First-principles data

We ran r2SCAN+D3(BJ) on orthorhombic AgAlB4 (Immm, no. 71) and found that its near-Fermi-level density of states (DOS, window half-width ≈ 0.2 eV) is 0.174 states/eV per atom. We ran HSE12s on LuNi4Ga (F-43m) and found that its near-Fermi-level density of states (DOS, window half-width ≈ 0.2 eV) is 0.530 states/eV per atom, its Hill shear modulus is 36.13 GPa, its isotropic Young's modulus in the Voigt–Reuss–Hill (VRH) scheme is 100.5 GPa, its elastic constant C11 is 200.9 GPa, its elastic constant C12 is 127.8 GPa and its elastic constant C44 is 35.87 GPa. We ran TPSS on TaNb4CN4 (P3m1) and found that its near-Fermi-level density of states (DOS, window half-width ≈ 0.2 eV) is 0.306 states/eV per atom. We ran DFT-r2SCAN on HfNb2Se6 (P-31m) and found that its near-Fermi-level density of states (DOS, window half-width ≈ 0.2 eV) is 0.519 states/eV per atom. We ran r2SCAN+D3(BJ) on monoclinic Pt3TeS2Se3 (Cm, no. 8) and found that its near-Fermi-level density of states (DOS, window half-width ≈ 0.2 eV) is 0.101 states/eV per atom. When tetragonal BaAgGaSn2 (I4mm, no. 107) is calculated with DFT-r2SCAN, the near-Fermi-level density of states (DOS, window half-width ≈ 0.2 eV) is 0.325 states/eV per atom, the Drude plasma energy ħω_p averaged over directions is 5.073 eV, the ωp (basal plane) is 5.768 eV, the Drude plasma energy ħω_p along the c axis is 3.266 eV, the product of resistivity and electron mean free path, averaged over directions is 17.16 10⁻¹⁶ Ω m² and the ρ0λ within the basal plane is 13.81 10⁻¹⁶ Ω m². We ran MS-B86bl on TaSn2S2Se4 (P3m1) and found that its near-Fermi-level density of states (DOS, window half-width ≈ 0.2 eV) is 0.290 states/eV per atom. We ran TM on trigonal Nb2W4Mo3 (P-3m1, no. 164) and found that its near-Fermi-level density of states (DOS, window half-width ≈ 0.2 eV) is 0.460 states/eV per atom.